DFT results

According to vdW-DF3-opt2, Ir2Rh3Al5 (space group P4/mmm) has an electronic density of states near the Fermi level (within about 0.2 eV) of 0.265 states/eV per atom. At the SOGGA level, SnSiC (space group P-3m1, #164) (+3% [1-100] uniaxial strain) shows an electronic density of states near the Fermi level (within about 0.2 eV) of 0.142 states/eV per atom, a strain energy E_s of 7.957 meV per atom and a σ_uniaxial (tensile > 0) of 4.893 GPa. At the SOGGA level, GaCo2Ru (space group Fm-3m, #225) shows an electronic density of states near the Fermi level (within about 0.2 eV) of 0.775 states/eV per atom, an avg. Fermi velocity v_F of 3.093 10⁵ m/s, a near-E_F spin polarization of -27.06 %, a Hill shear modulus of 74.02 GPa, a VRH-averaged elastic modulus E of 200.3 GPa and a C11 of 266.7 GPa. At the MS-PBEl level, NbTa (space group Cmme, #67) shows an electronic density of states near the Fermi level (within about 0.2 eV) of 1.440 states/eV per atom and an avg. Fermi velocity v_F of 4.483 10⁵ m/s. According to HSE06 hybrid DFT, GaCuHf4C2 (space group P-6m2, #187) has an electronic density of states near the Fermi level (within about 0.2 eV) of 0.391 states/eV per atom. According to BEEF-vdW, SnAg4Cu (space group C2/m, #12) has an electronic density of states near the Fermi level (within about 0.2 eV) of 0.281 states/eV per atom. At the optPBE-vdW level, AgYLaSc (space group P4mm, #99) shows an electronic density of states near the Fermi level (within about 0.2 eV) of 1.547 states/eV per atom. According to DFT-LDA, NiB4 (space group R-3m, #166) has an electronic density of states near the Fermi level (within about 0.2 eV) of 0.179 states/eV per atom. According to HSE03, Y2Cu2Zn (space group Immm) has an electronic density of states near the Fermi level (within about 0.2 eV) of 0.668 states/eV per atom. According to GGA-PBEsol, Al4P3Sb (space group R3m, #160) (+2.4% [0001] uniaxial strain) has an electronic density of states near the Fermi level (within about 0.2 eV) of 0.074 states/eV per atom, a strain energy E_s of 5.058 meV per atom and a σ_uniaxial (tensile > 0) of 3.016 GPa. According to HLE17, PbGaTi4 (space group P-6m2, #187) has an electronic density of states near the Fermi level (within about 0.2 eV) of 1.058 states/eV per atom. At the AM05 level, Rh5Ag2 (space group I4/mmm, #139) (+1% [001] uniaxial strain) shows an electronic density of states near the Fermi level (within about 0.2 eV) of 1.184 states/eV per atom. At the DFT-LDA level, AuCuBa2 (space group R3m, #160) (lattice parameters set to Ba2CuZn values) shows an electronic density of states near the Fermi level (within about 0.2 eV) of 0.628 states/eV per atom and an avg. Fermi velocity v_F of 3.763 10⁵ m/s. At the r2SCAN+D3(BJ) level, Mg2GeSn (space group I4/mmm) shows an electronic density of states near the Fermi level (within about 0.2 eV) of 0.344 states/eV per atom and an avg. Fermi velocity v_F of 12.25 10⁵ m/s. According to mTASK, L12 Rh3Ta (-2.4% [110] uniaxial strain) has an electronic density of states near the Fermi level (within about 0.2 eV) of 0.441 states/eV per atom and an avg. Fermi velocity v_F of 6.130 10⁵ m/s. At the HSE06 hybrid DFT level, Hf2ZrTiN4 (space group P4mm) shows an electronic density of states near the Fermi level (within about 0.2 eV) of 0.313 states/eV per atom.